decomposition of CH3NH* into CH2NH* and H* over Ni/Si-terminated NiSi(010) (lattice constants ordered b < a < c) | harmonic transition-state theory on optB88-vdW//rev-vdW-DF2 (remark: the same calculation in rev-vdW-DF2 missed its lab check on barriers; the barrier may be too low, as DFT didn't follow the whole path) | base-10 logarithm of the forward reaction rate constant in s⁻¹ at 200 °C: 5.7 | base-10 logarithm of the forward reaction rate constant in s⁻¹ at 300 °C: 6.9 | base-10 logarithm of the forward reaction rate constant in s⁻¹ at 400 °C: 7.8 | log10 of the reverse reaction rate per site in s⁻¹ at unit coverages and 300 °C: 4.1
bare non-crystalline InGaZnO4, C atom (bonded to 2 C and N) of intact adsorbed aniline, areal coverage of 0.86 per square nanometer | HSE06 ΔSCF on r2SCAN+rVV10 geometries (remark: its lab check passed, but had no case like this; one small patch, and a learned potential made the glass) | C 1s core-electron binding energy (CEBE) from the adsorbate-free substrate's vacuum level on a scale anchored to one measured line: 292.24 eV
2×1-reconstructed (100) face of silicon with one hydrogen atom chemisorbed on every dimer atom, band of the symmetric Si-Cl stretch of Cl bonded to Si (mixed with the Si-Si stretch of Si bonded to C, two Cl and Si; one mode per cell) at the reacting site after the step Si-H* + Si(nPr)Cl3 → Si-Si(nPr)Cl2* + HCl, in-plane cell area of 1.2 nm² | DFT-PBEsol (remark: not checked against measurements; the product may have lower forms) | IR intensity per cell with the field normal to the surface: 12 km/mol
bare ruthenium(0001), RuO4 adsorbed on a full inhibitor layer of iodoethane (bound by EtI → C2H4* + I* + ½ H2; 2.5 per nm²), A = 1.57 nm² per cell | rev-vdW-DF2//r2SCAN+rVV10 (remark: not checked against measurements; its electronic state is in doubt; the inhibitors move aside, over an unknown barrier) | adsorption energy for molecular (undissociated) adsorption, negative if favorable: -2.93 eV
titanium in P6_3/mmc, Mn_i defect | PBEsol on r2SCAN geometries (remark: not checked against measurements) | heat of solution of Mn from bulk manganese: 1.22 eV
F occupying the oxygen site in amorphous 2:1:1 In-Ga-Zn oxide, q = +1, Ga–F–In bridging fluoride, 1.98 Å to Ga and 2.09 Å to In | DFT-r2SCAN (remark: a learned potential made the glass) | highest harmonic vibrational frequency of the defect atoms (host fixed): 432 cm-1 | Bader charge of that F: -0.78 e
isolated slab with 3 metal-atom layers built from bulk ferroelectric Pca21 ZrO2 in the (010) orientation, bare slab, polar direction along c | PBEsol on r2SCAN+rVV10 geometries (remark: not checked against measurements; it may have no barrier to the lower form; only metastable) | surface energy γ (mean of both faces): 2.0 J m-2 | energy difference E − E_m (m: bulk monoclinic P21/c phase): 1161.2 meV per cation | magnitude of the vacuum-level offset between the two faces: 0.30 eV
rock salt GaN with In on 4.17% of the cation sites, stress-free, one quasi-random Ga46In2N48 cell | DFT-PBEsol (remark: not checked against measurements) | lattice constant a: 4.241 angstrom
gaseous AlBr3(NH3) | PBE0-D3(BJ) | permanent electric dipole moment: 5.93 D | energy of the highest-lying occupied molecular orbital: -7.89 eV | theoretical HOMO-LUMO energy gap: 6.68 eV | zero-point vibrational energy: 113.2 kJ/mol | S° at T = 298 K: 399 J/(mol K) | harmonic vibrational frequency of the most intense IR band: 1288 cm-1
fluorinated anatase TiO2(101), with 5.2 terminal F and 5.2 bridging F per nm², etch step *TiF2 + HF(g) → *TiF2-F + H (on 1 F) (HF splitting its H-F bond), simulation cell of 1.16 nm² | r2SCAN+rVV10 (remark: not checked against measurements; other bonds change too; the product isn't quite the equation's) | ΔE (separated reactants → product): -0.24 eV
the gas-phase reaction SiCl3(CH2CH2CH3) + Si(OCH3)(OSiH3)3 → Si(OSiH3)3(OSiCl2(CH2CH2CH3)) + CH3Cl, second reactant: a molecular model of a methoxy group; surface modeled: silica | PW6B95-D3(BJ)//ωB97X-D3(BJ) (remark: not checked against measurements) | enthalpy of reaction at 298 K: -72.4 kJ/mol
Ru on Ta's site in amorphous TaB2, mean over sites | DFT-r2SCAN (remark: not checked against measurements; a learned potential made the glass) | substitution energy with bulk Ru and bulk Ta as reference states: 1.33 eV
cuprite copper(I) oxide, Zn_i defect, in the lowest-lying minimum on its diffusion path | DD-r2SCAN (remark: a rival form or path lies close; not checked against measurements) | defect relaxation volume for q = 0: 4.4 Å3
clean Ge(001)-2×1 with +1.5% in-plane biaxial strain, reaction AsH3(g) → AsH2* + H* (dissociative adsorption) at the two atoms of one dimer (bare Ge and bare Ge), A = 2.64 nm² per surface cell | RPBE//r2SCAN+rVV10 (remark: not checked against measurements) | E_ads of the unreacted molecule (negative = bound): -0.21 eV | reaction energy ΔE, separated reactants → product: -1.03 eV
MeOH adsorbed on hydroxylated monoclinic HfO2(001), with 7.6 bridging OH per nm², molecular adsorption, coverage 0.95 nm⁻² | r2SCAN+rVV10 | shortest O-Hf bond length between adsorbate and surface: 2.36 angstrom | shortest hydrogen bond (O-H···O), adsorbate H to acceptor: 1.89 angstrom | largest change in d(O–H) from the free to the adsorbed molecule: 0.026 angstrom | largest change in d(C–O) from the free to the adsorbed molecule: 0.017 angstrom | largest change in d(C–H) from the free to the adsorbed molecule: -0.008 angstrom
reaction H2* → 2 H* on Al/Ni-terminated NiAl(110) precovered with 8.5 O per nm², in-plane cell area 0.94 nm² | rev-vdW-DF2 (remark: not checked against measurements) | reaction energy with each species adsorbed separately: 0.12 eV
Be-doped rock-salt MgO (1 Be replacing Mg in 16 formula units), film orientation: (111), biaxial strain: 0%, SG: R3m, axes: pseudocubic a ≤ b ≤ c, T: 0 K, single domain, constant strain | DFT-PBEsol (remark: the same calculation in r2SCAN+rVV10 missed its lab check; r2SCAN+rVV10 misses the rise in permittivity seen in real (Be,Mg)O films) | mean zero-frequency dielectric permittivity ε(0): 10.5 | zero-frequency dielectric constant for E ⊥ film plane: 10.3 | total (electronic + ionic) dielectric constant along a: 10.5 | b-axis static dielectric constant: 10.5 | static k value in the c direction: 10.5
gas-phase reaction e + RhH2F → RhH2 + F⁺ + 2e | CCSD(T)//ωB97X-D3(BJ) (remark: not checked against measurements; a species has a lower, rearranged form) | thermodynamic threshold (T = 0 K): 21.01 eV
ordered In0.125Al0.875N in Cm, O_N defect, an ordered alloy, on the 4b site with 3 Al + 1 In neighbours at a mean 1.92 Å, with chemical potentials relative to the elements of -3.47 eV for O and -0.2 eV for N | r2SCAN with HSE06 band edges (remark: not checked against measurements) | defect formation energy of the +1 charge state for E_F at the valence band edge: -1.74 eV | defect formation energy of the -1 charge state for E_F at the valence band edge: 6.87 eV | formation energy ΔE_f with the Fermi level at the center of the bandgap: 0.53 eV
zinc oxide, V_Zn-Cu_Zn, charge -2, spin 1/2, about Cs symmetry, nucleus: Cu with 4 O at 1.82 to 2.08 Å, part of the defect and with the most spin | PBEsol on HSE06 geometries (remark: not checked against measurements) | copper-63 quadrupolar coupling constant: -60.9 MHz
H interstitial near the interfaces of HfO2 on SiO2 on Si(001), 0.2 Å deep in the Si from interface 1, upper Si(001) surface facing SiO2, bonds to 2 Si at charge +1 vs. 1 Si at charge -1 | TASK (remark: one site in one model; the same calculation in HSE06 missed its lab check) | effective U for charge state 0: -0.02 eV
α-AlF3(01-12) at its fivefold-coordinated site, reaction Al* + 3 F* + PMe3(g) → Al vacancy + AlF3(PMe3)(g) at a top Al atom (originally bonded to 5 F), surface area of 1.92 nm² per cell | ωB97M-V//r2SCAN+rVV10 (remark: not checked against measurements) | overall energy of reaction per atom etched: 3.93 eV
magnesium oxide, N_O-F_O, most stable geometry for each charge state | DD-r2SCAN (remark: the supercell may bias an open shell's anisotropy; not checked against measurements) | biaxial strain coefficient of the defect formation energy ((001) plane, tensile positive), lowest value over all orientations, charge state +1, Fermi energy at the valence-band edge: -81 meV/% | (dE_f/dε_∥)_max over orientations, (001) biaxial strain, tension positive, q = +1, E_F = E_VBM: -66 meV/% | dE_f/dε for uniaxial stress ∥ [110] (ε > 0 in tension, q = +1, E_F = E_VBM, min. over orientations): -56 meV/% | formation energy change per unit tensile strain under [110] uniaxial stress, highest value over orientations, q = +1, E_F at the valence band maximum: -19 meV/%
monoclinic gallium(III) oxide, N_O-N_O, charge +2, on the O site with 3 Ga at 1.84 to 1.94 Å, atom: Ga with 3 O at 1.81 to 1.84 Å and 1 N at 1.99 Å, 2.0 Å from the defect | HSE06 ΔSCF on r2SCAN geometries (remark: such values missed their lab check, which had only other elements) | ΔE_B(Ga 2p) relative to the same site in the perfect lattice: 0.79 eV | ΔE_B(Ga 2p) relative to the perfect-crystal Ga site average: 0.83 eV